{"compound": "CsRbLi₄I₆", "space_group": "C2/m, no. 12", "method": "PBEsol+D3(BJ)", "calculated band gap [eV]": 3.5}
{"compound": "ReInAl₂", "space_group": "I4/mmm, no. 139", "system": "cell parameters taken from MnInAl₂", "method": "r²SCAN", "calculated band gap [eV]": 0.0}
{"compound": "InGaAl₄N₄P₂", "space_group": "Cm, no. 8", "method": "r²SCAN", "calculated band gap [eV]": 0.0}
{"compound": "Ga₂AlNAs₂", "space_group": "I-4m2, no. 119", "system": "at p = 10 GPa", "method": "WC", "calculated band gap [eV]": 0.1}